First-principles data

| Formula | Symmetry | System | Theory | Result |
|---|---|---|---|---|
| gallium scandium oxide GaScO₃ | R32, rhombohedral | at the lattice parameters of GaAlO₃ | PBEsol | mean distance to the nearest neighbour 1.891 Å; mean distance from the Sc site to its 6 nearest neighbours 2.009 Å |
| ZnHg₂STe₂ | P3m1, trigonal | at the lattice parameters of CdHg₂STe₂ | PBEsol | elastic constant C44 15.54 GPa; Poisson's ratio (Hill average) 0.283; longitudinal speed of sound in a polycrystal 2.905 km/s; transverse speed of sound in a polycrystal 1.598 km/s; elastic Debye temperature 168.2 K |
| tungsten molybdenum nitride WMo₃N₂ | Cm, monoclinic | -3% isotropic strain within the (001) plane | r2SCAN | density of states within about 0.4 eV of the Fermi level 0.521 states/eV per atom; mean in-plane stress, positive in tension -11.74 GPa |
| barium calcium titanium oxide BaCaTi₂O₆ | P4mm, tetragonal | +2% uniaxial strain parallel to [110] | MACE-MPA-0 (machine-learned potential) | energy relative to the unstrained cell 2.762 meV/atom; uniaxial stress, positive in tension 3.736 GPa |